First-principles data

According to r2SCAN+rVV10, InBeF3 in Pnma has a net magnetic moment of 0.00 μB per atom.
At the r2SCAN Berry phase and orbital centroids level, hBN with C on B(-1,0) B(1,2) N(0,1) N(1,1) and O on N(-1,1) and Be on B(-1,1) at (+1, 0)% strain shows a Stark dipole of 15.2 D.
According to DFT-PBE, Ag5Ba in P6/mmm has a density of 8.01 g/cm³, an energy above competing phases of -19 meV/atom, a cohesive energy of 2.60 eV/atom and a states at Fermi level of 0.58 per eV per atom.
At the r2SCAN, against HSE06's band edges level, interstitial H in LaTiSbO6 in P312 shows an interstitial hydrogen's donor level below the conduction-band bottom of 0.70 eV and a defect's deepest level, from the nearer band edge of 0.70 eV.